Q: What does OFR2 give for gamma'-MoC (P63/mmc)?
A: The G (polycrystalline average) is 134 GPa, the Young's modulus (isotropic average) is 356 GPa, the isotropic Poisson's ratio is 0.328, the C11 is 521 GPa, the C12 is 167 GPa and the C13 is 320 GPa.
Experimentally, MoC (hexagonal) has a Poisson's ratio of 0.204.